DFT results

We ran DFT-r2SCAN on cubic copper vanadium sulfide CuV4S8 (F-43m) and found that its calculated E_gap is 0.00 eV.
When Li2FeI4 (P-42m) is calculated with r2SCAN+rVV10, the calculated E_gap is 0.89 eV.
When tetragonal magnesium rhodium germanide MgRhGe (P4/nmm) is calculated with DFT-PBEsol, the calculated E_gap is 0.00 eV.
We ran DFT-PBE on tetragonal yttrium osmium carbide YOsC (P4_2/mmc) and found that its calculated E_gap is 0.00 eV.